Computed values

[r²SCAN on HSE06 geometries] wurtzite GaN in P63mc, Re on Ga's site, charge +1, spin 1/2, about Cs symmetry, nucleus: Re with 4 N at 1.93 to 2.04 Å, part of the defect and with the most spin: ∫(ρ↑ − ρ↓) dV over the atom's Voronoi cell = 0.712 electrons
[DD-PBE0 on HSE06 geometries] diamond cubic Si in #227, Be_{i}, charge +1, spin 1/2, about D3d symmetry, nucleus: Si with 1 Be at 2.30 Å and 4 Si at 2.35 to 2.43 Å, 2.3 Å from the atom with the most spin, mean of 6 alike: ∫(ρ↑ − ρ↓) dV over the atom's Voronoi cell = 0.023 electrons
[HSE] zincblende GaP in #216, Cu_{Ga}, charge -1, spin 1/2, about C1 symmetry, nucleus: P with 4 Ga at 2.36 to 2.39 Å, 5.93 Å from the atom with the most spin: ∫(ρ↑ − ρ↓) dV over the atom's Voronoi cell = 0.031 electrons, s-orbital spin population in the atom's PAW sphere = 0.002 electrons, p contribution to the site's PAW-sphere spin magnetisation = 0.019 electrons
[HSE] 4H-SiC, nearest-neighbor F_{C}–Sc_{Si} pair, 4H polytype, charge -1, spin 1/2, on the hexagonal site of Si and the quasi-cubic site of C, about Cs symmetry, nucleus: F with 1 Si at 1.61 Å and 1 Sc at 2.02 Å, part of the defect, 2.02 Å from the atom with the most spin: ∫(ρ↑ − ρ↓) dV over the atom's Voronoi cell = 0.052 electrons, p contribution to the site's PAW-sphere spin magnetisation = 0.022 electrons
[PBEsol on HSE06 geometries] rutile SnO2 in P42/mnm, N on O's site next to N on O's site, charge -1, spin 1/2, about Cs symmetry, nucleus: Sn with 5 O at 2.05 to 2.08 Å and 1 N at 2.11 Å, 2.11 Å from the atom with the most spin, mean of 2 alike: ∫(ρ↑ − ρ↓) dV over the atom's Voronoi cell = -0.004 electrons
[HSE] baddeleyite-type HfO2, Be_{Hf}, charge -1, spin 1/2, about C1 symmetry, nucleus: Hf with 7 O at 2.02 to 2.34 Å, 2.11 Å from the atom with the most spin (remark: this charge is never the stable one): ∫(ρ↑ − ρ↓) dV over the atom's Voronoi cell = -0.014 electrons, s-orbital spin population in the atom's PAW sphere = -0.001 electrons, d contribution to the site's PAW-sphere spin magnetisation = -0.014 electrons
[DD-PBE0 on HSE06 geometries] baddeleyite (ZrO2), nearest-neighbor Cl_{O}–Ta_{Zr} pair, charge -1, spin 1/2, on the O site with 3 Zr at a mean 2.09 Å, about C1 symmetry, nucleus: Cl with 1 Ta at 2.39 Å, 2 Zr at 2.45 to 2.60 Å and 3 O at 2.62 to 2.73 Å, part of the defect, 2.39 Å from the atom with the most spin (remark: this charge is never the stable one): ∫(ρ↑ − ρ↓) dV over the atom's Voronoi cell = 0.028 electrons
[HSE] theta-Al2O3, nearest-neighbor F_{O}–F_{O} pair, charge +1, spin 1/2, on the O site with 3 Al at a mean 1.83 Å and the O site with 3 Al at a mean 1.79 Å, about C1 symmetry, nucleus: F with 3 Al at 1.85 to 2.12 Å, part of the defect, 1.85 Å from the atom with the most spin (remark: this charge is never the stable one): ∫(ρ↑ − ρ↓) dV over the atom's Voronoi cell = 0.064 electrons, s-orbital spin population in the atom's PAW sphere = 0.007 electrons, p contribution to the site's PAW-sphere spin magnetisation = 0.020 electrons
[r²SCAN on HSE06 geometries] zincblende GaAs in #216, nearest-neighbor Ga_{As}–Ga_{As} pair, charge +1, spin 1/2, about Cs symmetry, nucleus: Ga with 3 As at 2.44 to 2.46 Å and 1 Ga at 2.56 Å, 2.56 Å from the atom with the most spin, mean of 2 alike (remark: the ground state is unsure): ∫(ρ↑ − ρ↓) dV over the atom's Voronoi cell = 0.129 electrons
[PBEsol on HSE06 geometries] β-Si3N4 in P63/m, interstitial Rh, charge -2, spin 1/2, about C3h symmetry, nucleus: Rh with 3 Si at 2.45 to 2.47 Å and 3 N at 2.55 to 2.58 Å, part of the defect and with the most spin (remark: this charge is never the stable one): ∫(ρ↑ − ρ↓) dV over the atom's Voronoi cell = 0.288 electrons
[PBEsol on HSE06 geometries] diamond-cubic Ge, Mo_{Ge}, at the measured lattice, charge 0, spin 1, about Td symmetry, nucleus: Mo with 4 Ge at 2.48 to 2.49 Å, part of the defect and with the most spin: ∫(ρ↑ − ρ↓) dV over the atom's Voronoi cell = 1.681 electrons
[PBEsol on HSE06 geometries] cubic Y2O3, nearest-neighbor Al_{Y}–Al_{Y} pair, charge +1, spin 1/2, on the Y site with 6 O at a mean 2.28 Å and the Y site with 6 O at a mean 2.28 Å, about C1 symmetry, nucleus: Y with 6 O at 2.22 to 2.38 Å, 4.68 Å from the atom with the most spin (remark: a lower, rearranged state exists): ∫(ρ↑ − ρ↓) dV over the atom's Voronoi cell = 0.005 electrons